We ran PBEsol on Li₇P (Fm3̄m) and found that its Poisson's ratio (Hill average) is 0.341.
We ran BEEF-vdW on cubic perovskite cesium magnesium trichloride and found that its Poisson's ratio (Hill average) is 0.235, its longitudinal speed of sound in a polycrystal is 4.104 km/s, its transverse speed of sound in a polycrystal is 2.415 km/s and its elastic Debye temperature is 263.9 K.
When LiCa₄P₃N₆ (Im3̄m) is calculated with HSE06, the Poisson's ratio (Hill average) is 0.257, the longitudinal speed of sound in a polycrystal is 6.455 km/s, the transverse speed of sound in a polycrystal is 3.691 km/s and the elastic Debye temperature is 496.2 K.
When Na₅AuO₂Te (P4/mmm) is calculated with PBEsol (remark: doubtful: two programs disagree under PBEsol), the Poisson's ratio (Hill average) is 0.312, the transverse speed of sound in a polycrystal is 1.893 km/s and the elastic Debye temperature is 227.3 K.